Simulation summary

a free-standing (011) film of 8 cation layers cut from polar orthorhombic (Pca21) ZrO2, polar axis c, bare, faces named by its polarization as cut by LDA on r2SCAN+rVV10 geometries (remark: not checked against measurements) => energy of the crystal that it was cut from relative to the bulk monoclinic (P21/c) phase 40.1 meV per cation
free-standing (111) slab of polar orthorhombic (Pca21) HfO2 with 5 cation layers, polar axis c, in-plane lattice relaxed, with areas as cut, bare by PBEsol on r2SCAN+rVV10 geometries (remark: not checked against measurements) => energy of the crystal that it was cut from relative to the bulk monoclinic (P21/c) phase 60.0 meV per cation, vacuum level at the polarization's positive face minus that at its negative face -2.18 eV
unsupported 7-cation-layer Hf0.5Zr0.5O2 (100) slab cleaved from the tetragonal P42/nmc phase, indexed on a 3.6 × 3.6 × 5.2 Å cell, Hf and Zr in alternate planes, bare by LDA on r2SCAN+rVV10 geometries (remark: not checked against measurements) => energy of the crystal that it was cut from relative to the bulk monoclinic (P21/c) phase 84.5 meV per cation